Simulation summary

[DFT (PBE)] orthorhombic AlMnLu₂ [Pbcm]: net magnetic moment = 0.00 μB/atom
[optB88-vdW] monoclinic Sn₂FeNaO₆ [C2/c], (001) in-plane biaxial strain of +1.6% (remark: not the ground state): net magnetic moment = 0.50 μB/atom
[DFT (PBEsol)] C14 Laves phase Fe₂Ti: net magnetic moment = 0.36 μB/atom
[PBE+D3(BJ)] trigonal ReSSe [P3m1], same cell size and shape as WSSe: net magnetic moment = 0.03 μB/atom
[PBE+D3(BJ)] monoclinic VInS₂Se₂ [Cm], +2.25% strain along [001], no Poisson relaxation: net magnetic moment = 0.33 μB/atom
[TPSS] monoclinic MnHgSSe [Cm], (001) in-plane biaxial strain of +3%: net magnetic moment = 0.00 μB/atom
[vdW-DF-C09] Fe2PtNi9 [P4/mmm], +3% biaxial strain in the (001) plane: net magnetic moment = 0.94 μB/atom
[AM05] Fe2Pt3Ni3 [P4mm], +2% uniaxial strain along [001], other dimensions held: net magnetic moment = 1.15 μB/atom
[PW91] MnSnTa2O8 [C2/m]: net magnetic moment = 0.42 μB/atom
[PW91] tetragonal NbTiO₄ [I4̄m2], (001) in-plane biaxial strain of +0.8%: net magnetic moment = 0.10 μB/atom
[DFT (PBEsol)] KCrS2 [R-3m]: net magnetic moment = 0.75 μB/atom
[DFT (PBE)] rhombohedral RuSc₂LaO₆ [R3]: net magnetic moment = 0.10 μB/atom